DFT results

Task: estimate the DD-r²SCAN result for Mn on the Hf site (MnHf) in monoclinic hafnium oxide (net spin moment: 5 μB for charge +2, 4 μB for charge +1) (remark: the spin is unsure; the host itself traps this carrier about as well).
Answer: transition level above valence band (+2/+1) 0.78 eV and transition level below conduction band (+2/+1) 5.80 eV

Task: estimate the DD-RSH-CAM result for In on C's site in 4H-SiC in P63mc (on the 2b site with 4 Si neighbours at a mean 1.88 Å) (remark: this method missed its lab check).
Answer: transition level above valence band (+1/0) 1.80 eV, transition level below conduction band (+1/0) 1.54 eV, transition level above valence band (0/-1) 2.22 eV and transition level below conduction band (0/-1) 1.12 eV